First-principles data

When the (100) surface of Co3Ag (I4/mmm) (7.4 Å film) is calculated with PBE, the work function is 4.51 eV.
When In2TeSe (P4/mmm) is calculated with PBEsol, the volume is 27.0 A^3/atom.
When a sheet of InAlS₃ (Cm, no. 8) (1 monolayer) is calculated with revPBE+D3 (remark: doubtful), the CBM depth below vacuum is 5.14 eV.
When Sb₂SSeTe (R3m, no. 160) is calculated with MACE-MPA-0+D3(BJ) (machine-learned potential), the formation energy from the elements is -0.27 eV per atom.
When a sheet of MoO2Br2 (Cc) (1 layer) is calculated with vdW-DF2, the calculated Eg^dir is 0.941 eV.
When the (001) facet of SnOS (P2₁3, no. 198) (film thickness 8.6 Å) is calculated with PBEsol, the CBM depth below vacuum is 5.32 eV.
When the (11-20) facet of Cd₂PCl (R3m, no. 160) (film thickness 6.5 Å) is calculated with WC, the CBM depth below vacuum is 4.01 eV.
We ran PBE on the (100) facet of ordered In₀.₂₅Ga₀.₂₅Al₀.₅N (I-4, no. 82) (film thickness 4.6 Å) and found that its mean nearest-neighbour distance is 1.837 Å, its extent of the slab's atomic coordinates along the surface normal is 3.836 Å and its shortest interatomic distance d_min is 1.504 Å.
When a sheet of MnPtS₄ (P2/m, no. 10) (2 ML) is calculated with r2SCAN, the total magnetic moment per atom is 0.50 μ_B/atom.
When a neutral Ge vacancy in A15 niobium-germanium (32-atom supercell, Nb-rich conditions) is calculated with PET-OMAD-S (machine-learned potential), the energy of formation is 2.89 eV.
We ran PBE on a Pt atom occupying a Ni lattice site (8-fold site) in Ti₃Ni₄ (R-3, no. 148) (doped with 12.5% platinum) and found that its unit cell dimension a is 11.36 Å, its length of lattice vector c is 5.120 Å, its average of the 8 shortest interatomic distances from the doping site is 2.597 Å and its lattice volume change on a per-atom basis is 3.252 %.
We ran LDA on the (100) facet of C49-titanium disilicide (film thickness 7.1 Å) and found that its density of states within about 0.2 eV of the Fermi energy is 0.584 states/eV per atom.
We ran r2SCAN+rVV10 on Li4Nb3Mn3Te2O16 (Cm) (remark: not the ground state) and found that its largest atomic spin magnetic moment is 4.098 μB.
When the (010) facet of ordered Ge₀.₅Si₀.₅O₂ (P2₁/c, no. 14) (film thickness 8.6 Å) is calculated with PBE+D3(BJ) (remark: doubtful: it includes the strain energy of another functional's geometry), the surface energy per unit area is 1.29 J/m^2.
We ran HSE06 on a sheet of ordered GeS₀.₅Se₀.₅ and found that its IP is 4.92 eV.
We ran PBE+D3(BJ) on a sheet of Bi2Sb2SeTe5 (C2/m) (1 layer) and found that its formation energy from the elements is -0.12 eV per atom.
We ran r2SCAN+D3(BJ) on a sheet of WSeTe (P-3m1, no. 164) (2 ML) and found that its IP is 4.26 eV.
We ran PBEsol on ordered W₀.₅Mo₀.₅GeSi (P4mm, no. 99) and found that its formation energy from the elements is -0.31 eV per atom.
We ran PBEsol on the (110) facet of zinc-blende gallium antimonide (film thickness 4.4 Å) (remark: doubtful: it includes the strain energy of another functional's geometry) and found that its surface energy per unit area is 0.48 J/m^2.
When the (11-20) surface of HgSnCO (R3m) (14.5 Å film) is calculated with SevenNet-0 (machine-learned potential), the surface energy per unit area is 0.61 J/m^2.
We ran WC on the (11-20) facet of ordered In₀.₅Ga₀.₅Bi (R-3m, no. 166) (film thickness 4.3 Å) and found that its calculated VBM–CBM gap is 0.00 eV.
When the (110) facet of zinc-blende boron phosphide (F-43m, no. 216) (film thickness 11.2 Å) is calculated with PBE+D3(BJ), the IP is 5.62 eV.
When Ni₂RuAl₃ (P-3m1, no. 164) is calculated with r2SCAN, the density of states within about 0.4 eV of the Fermi energy is 0.495 states/eV per atom.
We ran PBE on the (11-20) surface of Cd2ZnTe3 (P3m1) (4.6 Å film) and found that its CBM depth below vacuum is 3.40 eV.
We ran r2SCAN on CsLuS2 (R-3m) and found that its calculated Eg^dir is 3.138 eV.
We ran PBEsol on ordered In₀.₈Al₀.₂P₀.₈Sb₀.₂ (I-4, no. 82) and found that its unit cell dimension a is 9.327 Å, its length of lattice vector c is 5.908 Å, its volumetric mass density is 4.729 g/cm^3, its mean nearest-neighbour distance is 2.489 Å and its avg. distance from P to its 4 NNs is 2.513 Å.
When SiGeCO₆ (P2, no. 3) is calculated with LDA, the formation energy from the elements is -1.92 eV per atom.
We ran optB88-vdW on the (010) surface of TaNbAsP (Imm2) (8.5 Å film) and found that its work function is 4.52 eV.
We ran PBEsol on a neutral O vacancy (next to 4 Ni and 2 Zn) in ZnNi3O4 (R-3m) (32-atom cell) and found that its calculated largest eigenvalue gap in the neighborhood of the Fermi level is 0.517 eV and its calculated highest occupied to lowest unoccupied eigenvalue gap is 0.517 eV.
We ran PBE on a sheet of ordered GeSe₀.₂₅S₀.₇₅ and found that its calculated VBM–CBM gap is 1.12 eV.
When rutile-type tungsten dioxide is calculated with LDA, the density of states within about 0.2 eV of the Fermi energy is 0.247 states/eV per atom.
We ran r2SCAN on a neutral O vacancy (site 3 of 3) in NbTi₃O₈ (Cmmm, no. 65) (24 atoms/cell) and found that its mean outward displacement of first-shell atoms from the defect site is 0.329 Å and its maximum change in position of a host atom is 0.406 Å.